- Ba7O12Ru2 in P21: r²SCAN cell volume per atom 17.7 A^3/atom
- Pb5Cu2Se6 in P4mm: HSE optical birefringence at a wavelength of 248 nm based on the HSE06 electronic structure 0.472, n(248 nm, HSE06) 1.60
- Be3Ni in Immm, spin-orbit: if heavy: anisotropic Eliashberg theory in r2SCAN superconducting transition temperature from anisotropic Eliashberg theory in r2SCAN, including any correction for spin-orbit coupling 0.2 K
- GeLi in Imma: r²SCAN net magnetization 0.00 μB/atom
- Pt2SeTe in P42212: HSE (remark: with spin-orbit coupling) E_compound − E_competing phases 71 meV atom⁻¹
- CoH8Ni3 in Pm-3m: r²SCAN (remark: the magnetic order is undecided) net magnetization 0.00 μB/atom
- As2GeSi in P3m1, temperature: 300: r2SCAN+D4 lattice thermal conductivity κL in the c direction at 300 K from the phonon BTE with the r2SCAN functional 2.73 W/(m K)
- Zn3MoN4 in Pmn21: a fit to the RPA's screening (on r2SCAN's bands) reciprocal screening length 1.39 Å⁻¹
- F6Na2O16SiW4Zn4 in P-1: r2SCANh computed min. direct gap 4.48 eV, computed Eg^SOC 4.34 eV, density ρ 6.38 g cm⁻³, E_compound − E_competing phases 34 meV atom⁻¹
- Be6C4Sc in R-3m: r²SCAN electrical resistivity due to phonon scattering at 300 K in the direction of highest conductivity, calculated with r²SCAN 11.08 μΩ cm, r2SCAN electrical resistivity anisotropy ratio (max/min) 1.43, ρph(77 K) from Ziman's formula with r2SCAN 0.23 μΩ cm, temperature coefficient of the phonon-limited resistivity at 300 K 0.642 % per K, Drude relaxation time at 300 K (r2SCAN) 22.8 fs, ħω_p (r²SCAN) 4.17 eV
- Al2C5Li2N10Zn in C222, (501) surface: r²SCAN IP 4.54 eV
- BeGeLi3P3 in Cm: r²SCAN net magnetization 0.00 μB/atom